Simulation summary

Within WC, AlInBSb₃ in Cm is found to have a density of states within about 0.4 eV of the Fermi level of 0.080 states/eV per atom.
Within r2SCAN meta-GGA, CuRuNb in I4mm is found to have a density of states within about 0.4 eV of the Fermi level of 0.625 states/eV per atom.
SnLaMg in Fmmm was studied in DFT-LDA, where its density of states within about 0.4 eV of the Fermi level equals 0.548 states/eV per atom.
Bi_Si in Cu₂LaGeSi in I4mm (1 in 5) was studied in DFT-LDA, where its density of states within about 0.4 eV of the Fermi level equals 0.248 states/eV per atom.
Within DFT-LDA, a nanosheet of titanium monofluoride is found to have a density of states within about 0.4 eV of the Fermi level of 0.367 states/eV per atom.
Within r2SCAN meta-GGA, Cd_Al in Al₄MgCa in F4̄3m (6.25% Cd) is found to have a density of states within about 0.4 eV of the Fermi level of 0.481 states/eV per atom.
Zr substituting for Sn in Ba2SnBiO6 in Fm-3m (1 in 4) was studied in r2SCAN-L, where its density of states within about 0.4 eV of the Fermi level equals 0.152 states/eV per atom.
Within rev-vdW-DF2, Pd4TeSe3I8 in Cm is found to have a density of states within about 0.4 eV of the Fermi level of 0.284 states/eV per atom.
Within HISS, Ir substituting for Co in LaCo in P63/mmc (1 in 16) is found to have a density of states within about 0.4 eV of the Fermi level of 0.458 states/eV per atom, a spin polarisation near the Fermi level of 7.23 % and a largest spin moment on one atom of 1.653 μB.
Within DFT (PBEsol), Li_Ni in Au₄NiMg₂ in I4/mmm (1 in 4) is found to have a density of states within about 0.4 eV of the Fermi level of 0.332 states/eV per atom.
Rh_Ir in Ir₃Fe in Pm3̄m (1 in 24) was studied in DFT (PBEsol) (remark: doubtful), where its density of states within about 0.4 eV of the Fermi level equals 1.099 states/eV per atom, its spin polarisation near the Fermi level equals 0.06 %, its net spin moment of the cell equals 0.146 μB and its largest spin moment on one atom equals 2.347 μB.
Within DFT (PBEsol), Nb2Au12ZnNi in I4/mmm is found to have a density of states within about 0.4 eV of the Fermi level of 0.974 states/eV per atom.
Ca₂Sr₅ in C2/c was studied in r2SCAN meta-GGA, where its density of states within about 0.4 eV of the Fermi level equals 1.413 states/eV per atom.
Within BEEF-vdW, Pt_Au in Zn₅AuSr₂ in P2₁/m (1 in 4) is found to have a density of states within about 0.4 eV of the Fermi level of 0.508 states/eV per atom.
Within N12, neutral Au_In in In₂Zn₂Au₄Ca₃ in P3̄m1 (33-atom cell) is found to have a density of states within about 0.4 eV of the Fermi level of 0.483 states/eV per atom.
Within rVV10, Nb_Mo in Mo₂WTaSe₈ in Imm2 (1 in 4) is found to have a density of states within about 0.4 eV of the Fermi level of 0.482 states/eV per atom.
Mo3W3Si2 in R32 was studied in DFT-LDA, where its density of states within about 0.4 eV of the Fermi level equals 0.464 states/eV per atom.
Within DFT (PBEsol), neutral V_S (next to 6 Sr) in YSr₂S₃ in P3̄m1 (24-atom cell) is found to have a density of states within about 0.4 eV of the Fermi level of 0.329 states/eV per atom.
Neutral Ge_Ni (next to 2 Ni, 2 Pd and 6 Si) in Ni₇PdGe₂Si₆ in Pm (32-atom cell) was studied in r2SCAN meta-GGA, where its density of states within about 0.4 eV of the Fermi level equals 0.340 states/eV per atom.
A neutral Ti vacancy in MnTi2O4 in I41/amd (28-atom cell) was studied in DFT (PBEsol), where its density of states within about 0.4 eV of the Fermi level equals 0.370 states/eV per atom, its spin polarisation near the Fermi level equals -59.98 %, its net spin moment of the cell equals 16.04 μB and its largest spin moment on one atom equals 3.816 μB.
CoFe₆MnB₄ in Cmm2 was studied in HSE06 hybrid DFT, where its density of states within about 0.4 eV of the Fermi level equals 0.278 states/eV per atom, its spin polarisation near the Fermi level equals -20.97 % and its largest spin moment on one atom equals 3.225 μB.
A neutral Ir-on-Ca antisite (15-fold site) in Ca3Ir2Si4 in C2/m (27-atom cell) was studied in TASK, where its density of states within about 0.4 eV of the Fermi level equals 0.329 states/eV per atom.
PdAu3In2 in C2/m was studied in MS-B86bl, where its density of states within about 0.4 eV of the Fermi level equals 0.312 states/eV per atom.
In_Mg in Sc₂La₅Mg in I4mm (1 in 4) was studied in HSE06 hybrid DFT (remark: doubtful: the cells may differ in a second way, such as a distortion that only some of them made, so their differences needn't come from the stated change), where its density of states within about 0.4 eV of the Fermi level equals 1.120 states/eV per atom.